DFT results

Crystal, Symmetry, lab value, Theory, Result
TlAc2PaS6, "R3, no. 146", -, r²SCAN+rVV10 shifted to the HSE06 gap, n∞ 2.38; ion-clamped dielectric constant 5.67; n(589 nm) 2.55; long-wavelength Δn 0.042; optical anisotropy Δn (589 nm) 0.040; direct-transition absorption onset at α = 1 × 10⁴ cm⁻¹ 2.74 eV
BeAlSiO4(OH), "P21/c, no. 14", "refractive index = 1.655 (euclase, single crystal, at 589 nm, single value), size of the birefringence = 0.02 (euclase, at 589 nm)", r²SCAN shifted to the HSE06 gap, n∞ 1.62; ion-clamped dielectric constant 2.63; n(589 nm) 1.63; long-wavelength Δn 0.022; optical anisotropy Δn (589 nm) 0.022; Abbe's number 95